{"formula": "reaction Ti(CH2)(CH3)Cp2* → Ti(CH3)Cp2* + CH2* on Si/Ti-terminated C54-TiSi2(131) (axes a < b < c)", "xc": "RPBE//rev-vdW-DF2", "remark": "this method puts whole depositions too far uphill; an adsorbate's ring lies on the surface, and has nearly left its metal", "reaction energy E_rxn, non-interacting separate adsorbates [eV]": -1.41}
{"formula": "reaction HI* → H* + I* on Ru(0001) precovered with 1.3 PhEt per nm²", "case": "1.59 nm² cell, PhEt: ethylbenzene", "xc": "r2SCAN+rVV10//rev-vdW-DF2", "remark": "not checked against measurements", "reaction energy E_rxn, non-interacting separate adsorbates [eV]": -2.45}
{"formula": "hydrogenated amorphous silicon, with 10% H (modelled as H12Si108)", "case": "reaction Si-Si + CH3OH → Si-OCH3 + H-Si of one molecule with one Si-Si bond, mean over 3 typical bonds", "xc": "PBE0-D3(BJ) on r2SCAN+rVV10 geometries", "remark": "the same calculation in r2SCAN+rVV10 missed its lab check on reaction energies; a learned potential made the glass; some cells of the glass have a lower form; many such bonds gave no path; at some sites the attacked bond doesn't fully break; at some sites the search may have missed a lower form", "ΔE_rxn (vs. free molecule + empty glass, negative = favourable) [eV]": 1.43}
{"formula": "GeO2 with an amorphous structure", "case": "reaction Ge-O + CH3OH → Ge-OCH3 + H-O of one molecule with one Ge-O bond, breaking one 1.75 Å bond, chosen for its low saddle-point energy, between an attacked Ge with 4 O ligands and a leaving O linking 2 Ge at an angle of 113°", "xc": "PBE0-D3(BJ) on r2SCAN+rVV10 geometries", "remark": "the same calculation in r2SCAN+rVV10 missed its lab check on reaction energies; a learned potential made the glass; the attacked bond doesn't fully break", "ΔE_rxn (vs. free molecule + empty glass, negative = favourable) [eV]": -0.50}
{"formula": "AlH2I* → AlHI* + H* on η2-CuAl(001) (Al/Cu-terminated, axis convention b < c < a)", "xc": "RPBE//rev-vdW-DF2", "remark": "this method puts whole depositions too far uphill", "reaction energy E_rxn, non-interacting separate adsorbates [eV]": 0.26}
{"formula": "bare Cu2O(111)", "case": "etch step Cl2(g) → 2 Cl (each on 1 Cu), with the surface's Cu-Cu formed, and Cu-Cu and Cu-Cu parted (Cl2 breaking its Cl-Cl bond), 1.24 nm² cell", "xc": "r2SCAN+rVV10", "remark": "not checked against measurements; the surface is metastable, as it has a lower form", "reaction energy ΔEr (product relative to isolated reactants) [eV]": -4.38}
{"formula": "otherwise clean adatom-terminated Ge(111)(2×2)", "case": "reaction CH3* + H* → CH4(g) (recombinative desorption) at an adatom and the nearest rest atom (Ge-CH3 and Sn-H), surface supercell of 1.66 nm²", "xc": "RPBE//r2SCAN+rVV10", "remark": "not checked against measurements", "ΔE to the non-interacting products (reaction energy) [eV]": -0.66, "energy of reaction to the adsorbed products (desorption not included) [eV]": -0.65, "desorption energy of the gaseous product [eV]": -0.01}
{"formula": "loss of SiH3 from adsorbed SiH3CH3, giving CH3* and SiH3*, on Si-terminated CoSi2(111) already carrying 6.3 CH2CHCH2 per nm²", "case": "A = 1.12 nm²", "xc": "RPBE//rev-vdW-DF2", "remark": "not checked against measurements; the surface itself rearranges; the layer rearranges into a higher form than its reference, and a lower one may exist; the search may have missed a lower arrangement of the layer", "reaction energy E_rxn, non-interacting separate adsorbates [eV]": 1.31}